Computed values

formula  system  theory  result
second transition state in the aqueous cleavage of the Sn-O bond of Sn(CH3)(OH)2-OSn(OH)2CH3 (a cluster model of a tin-oxo resist) by HBr  3 further explicit waters, etchant at 1 mol/L, its parts already together, a path on which the metal first binds the new group; at this point: Sn-O breaks  B3LYP-D4/C-PCM  Sn-O distance (bond to the leaving group) 3.077 Å; magnitude of the imaginary frequency 50 cm-1
first transition state in the aqueous cleavage of the Sn-O bond of Sn(CH3)2(OH)-OSn(OH)2CH3 (a cluster model of a tin-oxo resist) by HF2⁻  3 further explicit waters, etchant at 1 mol/L, a path on which the metal first binds the new group; at this point: Sn-F forms and H transfer  B3LYP-D4/C-PCM  Sn-O distance (bond to the leaving group) 2.022 Å; magnitude of the imaginary frequency 66 cm-1; Sn-F distance (forming bond) 2.892 Å; angle between the forming bond and the bond to the leaving group 73 degrees
transition state for hydrolytic cleavage of the Sn-O bond of the Sn(OH)F₂-OSn(OH)₃ cluster of SnO₂ under acid attack by H₃O⁺ in water  3 further explicit waters, etchant at 1 mol/L, hydrolysis; at this point: Sn-O breaks  B3LYP-D4/C-PCM  Sn-O distance (bond to the leaving group) 3.218 Å; magnitude of the imaginary frequency 53 cm-1